Simulation summary

## ordered ScMg₀.₅Zn₀.₅AlO₄ (space group Imm2)
SCAN results
remark: doubtful: it includes the strain energy of another functional's geometry
mixing enthalpy with respect to Imma ScZnAlO₄ and Imma ScMgAlO₄: -1.212 meV per atom